Computed values

When Si3H8 adsorbed on Si(100) (2×1) reconstructed surface with every dimer atom capped by one Cl (simulation cell cross-section 1.18 nm²) is calculated with r2SCAN+rVV10, the shortest Si–Cl distance between the molecule and the surface (Si in the molecule, Cl in the surface) is 3.75 Å.